{"formula": "ordered InAlAs0.5P2.5", "sg": "I-4m2, No. 119", "xc": "HISS+SOC", "theoretical band gap [eV]": 0.00}